DFT results

According to DFT (r2SCAN), tetragonal Rh2FeTa in No. 123 has a plasma frequency of 4.83 eV, a rms Fermi velocity of 5.64 ×10⁵ m/s, a resistivity times mean free path of 13.2 ×10⁻¹⁶ Ω m², a lowest plasma frequency of 4.64 eV, a highest plasma frequency of 5.19 eV and a resistivity times mean free path along best axis of 11.2 ×10⁻¹⁶ Ω m².
At the r2SCAN+rVV10 level, Ba2RhPt3Bi4 in P-4m2 shows a plasma frequency of 3.87 eV, a rms Fermi velocity of 5.01 ×10⁵ m/s, a resistivity times mean free path of 17.9 ×10⁻¹⁶ Ω m², a lowest plasma frequency of 1.99 eV, a highest plasma frequency of 4.53 eV and a resistivity times mean free path along best axis of 13.1 ×10⁻¹⁶ Ω m².
According to DFT (r2SCAN), VMoCr2 in P4/mmm has a plasma frequency of 6.06 eV, a rms Fermi velocity of 6.66 ×10⁵ m/s, a resistivity times mean free path of 9.21 ×10⁻¹⁶ Ω m², a lowest plasma frequency of 5.98 eV, a highest plasma frequency of 6.22 eV and a resistivity times mean free path along best axis of 8.77 ×10⁻¹⁶ Ω m².
According to DFT (r2SCAN), tetragonal SnWTi2 in No. 123 has a plasma frequency of 2.89 eV, a rms Fermi velocity of 3.86 ×10⁵ m/s, a resistivity times mean free path of 24.9 ×10⁻¹⁶ Ω m², a lowest plasma frequency of 2.64 eV, a highest plasma frequency of 3.33 eV and a resistivity times mean free path along best axis of 20.6 ×10⁻¹⁶ Ω m².
According to r2SCAN+rVV10, orthorhombic Y2GeSb in No. 63 has a plasma frequency of 2.55 eV, a rms Fermi velocity of 4.43 ×10⁵ m/s, a resistivity times mean free path of 35.8 ×10⁻¹⁶ Ω m², a lowest plasma frequency of 1.68 eV, a highest plasma frequency of 3.35 eV and a resistivity times mean free path along best axis of 19.8 ×10⁻¹⁶ Ω m².
At the DFT (r2SCAN) level, hexagonal Ga3IrTi2 in No. 194 shows a plasma frequency of 2.34 eV, a rms Fermi velocity of 2.66 ×10⁵ m/s, a resistivity times mean free path of 25.6 ×10⁻¹⁶ Ω m², a lowest plasma frequency of 2.00 eV, a highest plasma frequency of 2.91 eV and a resistivity times mean free path along best axis of 19.6 ×10⁻¹⁶ Ω m².
At the r2SCAN+U level, cubic Co4MgCu3O12 in No. 204 shows a plasma frequency of 1.46 eV, a rms Fermi velocity of 1.43 ×10⁵ m/s, a resistivity times mean free path of 34.5 ×10⁻¹⁶ Ω m² and a spin polarisation of current of -33 %.
According to DFT (r2SCAN), Sc4Ir2Si in R-3m has a plasma frequency of 2.51 eV, a rms Fermi velocity of 3.27 ×10⁵ m/s, a resistivity times mean free path of 26.3 ×10⁻¹⁶ Ω m², a lowest plasma frequency of 2.42 eV, a highest plasma frequency of 2.67 eV and a resistivity times mean free path along best axis of 22.1 ×10⁻¹⁶ Ω m².
At the DFT (r2SCAN) level, orthorhombic PtNi3 in No. 25 shows a plasma frequency of 5.68 eV, a rms Fermi velocity of 3.59 ×10⁵ m/s, a resistivity times mean free path of 7.17 ×10⁻¹⁶ Ω m², a lowest plasma frequency of 5.24 eV, a highest plasma frequency of 6.28 eV and a resistivity times mean free path along best axis of 5.76 ×10⁻¹⁶ Ω m².
At the DFT (r2SCAN) level, orthorhombic PaRhKS3 in No. 63 shows a plasma frequency of 1.66 eV, a rms Fermi velocity of 3.90 ×10⁵ m/s, a resistivity times mean free path of 70.5 ×10⁻¹⁶ Ω m², a lowest plasma frequency of 0.06 eV, a highest plasma frequency of 2.82 eV and a resistivity times mean free path along best axis of 24.3 ×10⁻¹⁶ Ω m².
According to DFT (r2SCAN), AgGa6Al2 in P-6m2 has a plasma frequency of 9.70 eV, a rms Fermi velocity of 13.2 ×10⁵ m/s, a resistivity times mean free path of 7.48 ×10⁻¹⁶ Ω m², a lowest plasma frequency of 9.67 eV, a highest plasma frequency of 9.76 eV and a resistivity times mean free path along best axis of 7.35 ×10⁻¹⁶ Ω m².
At the r2SCAN+rVV10 level, orthorhombic Bi5InCa2 in No. 65 shows a plasma frequency of 5.83 eV, a rms Fermi velocity of 8.64 ×10⁵ m/s, a resistivity times mean free path of 13.5 ×10⁻¹⁶ Ω m², a lowest plasma frequency of 5.56 eV, a highest plasma frequency of 6.11 eV and a resistivity times mean free path along best axis of 13.1 ×10⁻¹⁶ Ω m².
According to DFT (r2SCAN), monoclinic Ag3O in No. 11 has a plasma frequency of 3.30 eV, a rms Fermi velocity of 6.94 ×10⁵ m/s, a resistivity times mean free path of 31.6 ×10⁻¹⁶ Ω m², a lowest plasma frequency of 2.03 eV, a highest plasma frequency of 4.75 eV and a resistivity times mean free path along best axis of 15.2 ×10⁻¹⁶ Ω m².
According to DFT (r2SCAN), monoclinic PdCoV in No. 12 has a plasma frequency of 2.47 eV, a rms Fermi velocity of 2.46 ×10⁵ m/s, a resistivity times mean free path of 21.9 ×10⁻¹⁶ Ω m², a lowest plasma frequency of 1.74 eV, a highest plasma frequency of 3.13 eV and a resistivity times mean free path along best axis of 13.1 ×10⁻¹⁶ Ω m².
At the DFT (r2SCAN) level, Sr2PdCu3As4 in P-4m2 shows a plasma frequency of 4.35 eV, a rms Fermi velocity of 5.79 ×10⁵ m/s, a resistivity times mean free path of 17.1 ×10⁻¹⁶ Ω m², a lowest plasma frequency of 2.96 eV, a highest plasma frequency of 4.89 eV and a resistivity times mean free path along best axis of 14.0 ×10⁻¹⁶ Ω m².
According to DFT (r2SCAN), antiperovskite AlY3C has a plasma frequency of 0.77 eV, a rms Fermi velocity of 2.49 ×10⁵ m/s and a resistivity times mean free path of 220 ×10⁻¹⁶ Ω m².
According to DFT (r2SCAN), La2Cu2Si in Cmmm has a plasma frequency of 3.29 eV, a rms Fermi velocity of 3.92 ×10⁵ m/s, a resistivity times mean free path of 19.0 ×10⁻¹⁶ Ω m², a lowest plasma frequency of 3.06 eV, a highest plasma frequency of 3.59 eV and a resistivity times mean free path along best axis of 16.5 ×10⁻¹⁶ Ω m².
According to r2SCAN+rVV10, triclinic Ag2RbAsCl8 in No. 2 has a plasma frequency of 0.56 eV, a rms Fermi velocity of 1.70 ×10⁵ m/s, a resistivity times mean free path of 301 ×10⁻¹⁶ Ω m², a lowest plasma frequency of 0.12 eV, a highest plasma frequency of 0.91 eV and a resistivity times mean free path along best axis of 121 ×10⁻¹⁶ Ω m².
According to r2SCAN+rVV10, monoclinic Rh3PtTe8 in No. 12 has a plasma frequency of 4.52 eV, a rms Fermi velocity of 6.69 ×10⁵ m/s, a resistivity times mean free path of 17.4 ×10⁻¹⁶ Ω m², a lowest plasma frequency of 3.72 eV, a highest plasma frequency of 4.95 eV and a resistivity times mean free path along best axis of 14.8 ×10⁻¹⁶ Ω m².
According to DFT (r2SCAN), tetragonal Ir2ZrHfSr in No. 119 has a plasma frequency of 3.30 eV, a rms Fermi velocity of 3.69 ×10⁵ m/s, a resistivity times mean free path of 19.0 ×10⁻¹⁶ Ω m², a lowest plasma frequency of 3.05 eV, a highest plasma frequency of 3.75 eV and a resistivity times mean free path along best axis of 14.5 ×10⁻¹⁶ Ω m².
According to DFT (r2SCAN), Sr2Rh4ZnAs3 in P-4m2 has a plasma frequency of 3.56 eV, a rms Fermi velocity of 4.16 ×10⁵ m/s, a resistivity times mean free path of 17.9 ×10⁻¹⁶ Ω m², a lowest plasma frequency of 3.37 eV, a highest plasma frequency of 3.66 eV and a resistivity times mean free path along best axis of 17.2 ×10⁻¹⁶ Ω m².
According to DFT (r2SCAN), hexagonal Ni6YGe4 in No. 187 has a plasma frequency of 3.05 eV, a rms Fermi velocity of 2.83 ×10⁵ m/s, a resistivity times mean free path of 17.9 ×10⁻¹⁶ Ω m², a lowest plasma frequency of 2.83 eV, a highest plasma frequency of 3.44 eV and a resistivity times mean free path along best axis of 13.4 ×10⁻¹⁶ Ω m².
According to DFT (r2SCAN), tetragonal Al4Ni12C in No. 123 has a plasma frequency of 2.42 eV, a rms Fermi velocity of 1.99 ×10⁵ m/s, a resistivity times mean free path of 19.9 ×10⁻¹⁶ Ω m², a lowest plasma frequency of 1.48 eV, a highest plasma frequency of 2.77 eV and a resistivity times mean free path along best axis of 15.1 ×10⁻¹⁶ Ω m².
According to DFT (r2SCAN), tetragonal PtCoLa2N in No. 123 has a plasma frequency of 3.47 eV, a rms Fermi velocity of 5.31 ×10⁵ m/s, a resistivity times mean free path of 22.4 ×10⁻¹⁶ Ω m², a lowest plasma frequency of 3.16 eV, a highest plasma frequency of 4.02 eV and a resistivity times mean free path along best axis of 17.2 ×10⁻¹⁶ Ω m².
According to DFT (r2SCAN), HfTiN in C2/m has a plasma frequency of 3.28 eV, a rms Fermi velocity of 2.71 ×10⁵ m/s, a resistivity times mean free path of 13.7 ×10⁻¹⁶ Ω m², a lowest plasma frequency of 2.56 eV, a highest plasma frequency of 3.61 eV and a resistivity times mean free path along best axis of 11.5 ×10⁻¹⁶ Ω m².
According to DFT (r2SCAN), orthorhombic Sc6Si5 in No. 72 has a plasma frequency of 1.54 eV, a rms Fermi velocity of 1.91 ×10⁵ m/s, a resistivity times mean free path of 45.2 ×10⁻¹⁶ Ω m², a lowest plasma frequency of 1.18 eV, a highest plasma frequency of 1.88 eV and a resistivity times mean free path along best axis of 37.5 ×10⁻¹⁶ Ω m².
At the DFT (r2SCAN) level, monoclinic PbInOsTh2 in No. 11 shows a plasma frequency of 3.59 eV, a rms Fermi velocity of 4.71 ×10⁵ m/s, a resistivity times mean free path of 19.5 ×10⁻¹⁶ Ω m², a lowest plasma frequency of 2.52 eV, a highest plasma frequency of 4.37 eV and a resistivity times mean free path along best axis of 14.3 ×10⁻¹⁶ Ω m².
According to DFT (r2SCAN), tetragonal IrMnYbGe2 in No. 119 has a plasma frequency of 2.16 eV, a rms Fermi velocity of 1.95 ×10⁵ m/s, a resistivity times mean free path of 24.3 ×10⁻¹⁶ Ω m², a lowest plasma frequency of 1.90 eV, a highest plasma frequency of 2.28 eV and a resistivity times mean free path along best axis of 22.2 ×10⁻¹⁶ Ω m².
According to DFT (r2SCAN), orthorhombic Ag5Mg7Ba in No. 44 has a plasma frequency of 4.37 eV, a rms Fermi velocity of 5.88 ×10⁵ m/s, a resistivity times mean free path of 16.8 ×10⁻¹⁶ Ω m², a lowest plasma frequency of 4.28 eV, a highest plasma frequency of 4.46 eV and a resistivity times mean free path along best axis of 15.9 ×10⁻¹⁶ Ω m².
According to DFT (r2SCAN), orthorhombic Ga3NiTi2 in No. 25 has a plasma frequency of 2.83 eV, a rms Fermi velocity of 3.31 ×10⁵ m/s, a resistivity times mean free path of 21.0 ×10⁻¹⁶ Ω m², a lowest plasma frequency of 1.70 eV, a highest plasma frequency of 3.87 eV and a resistivity times mean free path along best axis of 11.6 ×10⁻¹⁶ Ω m².
At the DFT (r2SCAN) level, orthorhombic CoSc3As2 in No. 62 shows a plasma frequency of 0.99 eV, a rms Fermi velocity of 1.43 ×10⁵ m/s, a resistivity times mean free path of 80.3 ×10⁻¹⁶ Ω m², a lowest plasma frequency of 0.96 eV, a highest plasma frequency of 1.03 eV and a resistivity times mean free path along best axis of 77.3 ×10⁻¹⁶ Ω m².
According to DFT (r2SCAN), hexagonal IrNi3 in No. 194 has a plasma frequency of 5.21 eV, a rms Fermi velocity of 2.99 ×10⁵ m/s, a resistivity times mean free path of 7.38 ×10⁻¹⁶ Ω m², a lowest plasma frequency of 5.03 eV, a highest plasma frequency of 5.55 eV and a resistivity times mean free path along best axis of 6.23 ×10⁻¹⁶ Ω m².